Compound & Space group & System & Functional & Remark & Total spin moment per cell [Bohr magnetons] & Largest atomic spin magnetic moment [Bohr magnetons] \\
\hline
YHSe2 & - & neutral Y vacancy in a sheet, 32-atom cell & TASK & - & 1 & 0.164 \\
cubic CdS & F$\bar{4}$3m, #216 & tungsten at the cadmium position (WCd), sublattice concentration 1/16 & LDA & doubtful: the moment doesn't fit the electron count, so bands are partly filled on this k-mesh & 0.963 & 0.371 \\